Simulation summary

crystal & symmetry & functional & result \\
\hline
Ni3K2F9 & P-3m1, no. 164 & r2SCAN+U & volume 12.9 Å³/atom \\
Al2MnRe & P4mm, no. 99 & r²SCAN & largest atomic moment 2.21 μB; magnetisation 0.00 T; size of the spin polarisation at Fermi level 0.0 %; lead of parallel spins over the best other order -144 meV per magnetic atom \\
Mo3Se3Cl & R-3, no. 148 & r2SCAN+rVV10 & density 6.22 g/cm³; energy above competing phases 13 meV/atom; cohesive energy 4.65 eV/atom; states at Fermi level 0.64 per eV per atom \\
FeLi2SbO6 & R3, no. 146 & r2SCAN+U & volume 10.3 Å³/atom \\